DFT results

formula & case & method & pull-back force on Mo at 13.99 fs [eV/Å] & pull-back force on Mo at 27.19 fs [eV/Å] & pull-back force on Mo at 42.59 fs [eV/Å] & pull-back force on Mo at 60.19 fs [eV/Å] & pull-back force on Mo at 79.99 fs [eV/Å] & pull-back force on Mo at 104.19 fs [eV/Å] \\
\hline
H/Mo(110) at a coverage of 3.6 atoms/nm² & recoil ejection of Mo from the surface, kick along the outward normal to the Mo atom, which has 10 Mo-Mo and 1 Mo-H bonds to the surface and lies 1.07 Å below the highest atom, 0.84 nm² cell at 0 K, one trajectory after a recoil of 8.206 eV & r²SCAN molecular dynamics & 2.77 & 2.38 & 2.52 & 2.24 & 1.97 & 1.49 \\